Crystal; Space group; Theory; Average volume per atom [A^3/atom]
Tl2Mg2(SO4)3; P213, cubic; HSE06; 13.5
Li3CaPt2SnBi; P-4m2; r2SCAN; 18.4